DFT results

Y2Cr2Ni15 [R-3m] was studied in r²SCAN, where its DOS(EF) equals 0.97 per eV per atom.
rhombohedral Ba8Pt3S [#166] was studied in r2SCAN+rVV10, where its DOS(EF) equals 0.62 per eV per atom.
orthorhombic Cr3Ni4Rh4 [#71] was studied in r²SCAN, where its DOS(EF) equals 1.02 per eV per atom.
triclinic Ag3MnBr2Cl6 [#2] was studied in r2SCAN+U+rVV10, where its DOS(EF) equals 0.35 per eV per atom.
Within r²SCAN, monoclinic Sc4CN [#12] is found to have a DOS(EF) of 0.47 per eV per atom.
monoclinic Sr8RhZn2 [#12] was studied in r2SCAN+rVV10, where its DOS(EF) equals 0.62 per eV per atom.
Sr8AuIn2 [C2/m] was studied in r²SCAN, where its DOS(EF) equals 0.61 per eV per atom.
Within r²SCAN, B35 CoSn is found to have a DOS(EF) of 0.51 per eV per atom.
tetragonal Sr6ZnIn [#139] was studied in r²SCAN, where its DOS(EF) equals 0.52 per eV per atom.
monoclinic CrNi3Pd4 [#12] was studied in r²SCAN, where its DOS(EF) equals 1.03 per eV per atom.
tetragonal BaCa2Ag2 [#139] was studied in r²SCAN, where its DOS(EF) equals 0.50 per eV per atom.
Within r²SCAN, tetragonal SrCaZn [#107] is found to have a DOS(EF) of 0.62 per eV per atom.
monoclinic Sr4MgAg [#11] was studied in r²SCAN, where its DOS(EF) equals 0.82 per eV per atom.
monoclinic Sr2CaMg2 [#11] was studied in r²SCAN, where its DOS(EF) equals 0.73 per eV per atom.
Within r2SCAN+U, triclinic Mn3In2O8 [#2] is found to have a DOS(EF) of 0.21 per eV per atom.
SrCa5 [Cm] was studied in r²SCAN, where its DOS(EF) equals 0.33 per eV per atom.